DFT results

* Y4Se5S in C2/m: r²SCAN+rVV10 Y 4d PDOS per atom integrated over occupied states 1.8, Se 4p PDOS per atom integrated over occupied states 4.7, band center ε_4p − E<sub>VBM</sub> of occupied Se states -1.90 eV, S 3p PDOS per atom integrated over occupied states 4.8, band center ε_3p − E<sub>VBM</sub> of occupied S states -3.62 eV
* AgSe2Cl in P21/c: r²SCAN+rVV10 Ag 4d PDOS per atom integrated over occupied states 9.8, band center ε_4d − E<sub>VBM</sub> of occupied Ag states -2.64 eV, Se 4p PDOS per atom integrated over occupied states 4.0, Cl 3p PDOS per atom integrated over occupied states 5.6, band center ε_3p − E<sub>VBM</sub> of occupied Cl states -2.27 eV
* hexagonal Hf<sub>3</sub>FeAl<sub>3</sub>Si<sub>2</sub> in P-62m: r2SCAN meta-GGA Hf 5d PDOS per atom integrated over occupied states 3.2, centre of gravity of the occupied Hf 5d states with respect to the Fermi energy -2.94 eV, Fe 3d PDOS per atom integrated over occupied states 7.1, centre of gravity of the occupied Fe 3d states with respect to the Fermi energy -1.92 eV, Al 3p PDOS per atom integrated over occupied states 2.3, centre of gravity of the occupied Al 3p states with respect to the Fermi energy -4.28 eV
* monoclinic FeNiAs in Pm: r2SCAN meta-GGA As 4p PDOS per atom integrated over occupied states 4.0, centre of gravity of the occupied As 4p states with respect to the Fermi energy -5.28 eV
* orthorhombic CsPbAlTe<sub>3</sub> in Cmcm: r²SCAN+rVV10 Cs 5p PDOS per atom integrated over occupied states 6.0, band center ε_5p − E<sub>VBM</sub> of occupied Cs states -8.83 eV, Pb 6s PDOS per atom integrated over occupied states 2.0, band center ε_6s − E<sub>VBM</sub> of occupied Pb states -7.23 eV, Pb 6p PDOS per atom integrated over occupied states 1.8, Al 3p PDOS per atom integrated over occupied states 1.8
* MgCoGaO4 in P4122: r²SCAN+U Co 3d PDOS per atom integrated over occupied states 7.1, band center ε_3d − E<sub>VBM</sub> of occupied Co states -1.96 eV, Ga 4s PDOS per atom integrated over occupied states 0.5, band center ε_4s − E<sub>VBM</sub> of occupied Ga states -6.02 eV, Ga 4p PDOS per atom integrated over occupied states 0.7, band center ε_4p − E<sub>VBM</sub> of occupied Ga states -4.02 eV
* orthorhombic RbCdRhF<sub>6</sub> in Imma: r2SCAN meta-GGA Rb 4p PDOS per atom integrated over occupied states 6.0, band center ε_4p − E<sub>VBM</sub> of occupied Rb states -9.67 eV, Cd 4d PDOS per atom integrated over occupied states 9.9, band center ε_4d − E<sub>VBM</sub> of occupied Cd states -6.59 eV, Rh 4d PDOS per atom integrated over occupied states 7.0, band center ε_4d − E<sub>VBM</sub> of occupied Rh states -1.94 eV
* monoclinic Ni<sub>6</sub>Zn<sub>5</sub>Al in P2/m: r2SCAN meta-GGA Ni 3d PDOS per atom integrated over occupied states 9.0, centre of gravity of the occupied Ni 3d states with respect to the Fermi energy -1.94 eV, Zn 3d PDOS per atom integrated over occupied states 10, centre of gravity of the occupied Zn 3d states with respect to the Fermi energy -7.53 eV, Al 3p PDOS per atom integrated over occupied states 2.9, centre of gravity of the occupied Al 3p states with respect to the Fermi energy -4.38 eV
* orthorhombic InAl<sub>2</sub>N<sub>3</sub> in Cmc2<sub>1</sub>: r2SCAN meta-GGA N 2p PDOS per atom integrated over occupied states 4.5, band center ε_2p − E<sub>VBM</sub> of occupied N states -2.12 eV
* EuFeP2O7 in P-1: r²SCAN+U P 3p PDOS per atom integrated over occupied states 1.0, band center ε_3p − E<sub>VBM</sub> of occupied P states -9.48 eV, O 2p PDOS per atom integrated over occupied states 4.8, band center ε_2p − E<sub>VBM</sub> of occupied O states -7.32 eV
* triclinic C<sub>8</sub>H<sub>24</sub>F<sub>6</sub>N<sub>7</sub>NiP in P-1: r²SCAN+rVV10 Ni 3d PDOS per atom integrated over occupied states 8.3, band center ε_3d − E<sub>VBM</sub> of occupied Ni states -1.70 eV, C 2p PDOS per atom integrated over occupied states 3.0, band center ε_2p − E<sub>VBM</sub> of occupied C states -5.94 eV, P 3p PDOS per atom integrated over occupied states 0.8, band center ε_3p − E<sub>VBM</sub> of occupied P states -9.54 eV
* Ba2CoSbO6 in I4/mmm: r²SCAN+U Ba 5p PDOS per atom integrated over occupied states 5.9, band center ε_5p − E<sub>VBM</sub> of occupied Ba states -10.08 eV, Co 3d PDOS per atom integrated over occupied states 6.8, band center ε_3d − E<sub>VBM</sub> of occupied Co states -4.82 eV, Sb 5s PDOS per atom integrated over occupied states 0.7, band center ε_5s − E<sub>VBM</sub> of occupied Sb states -7.96 eV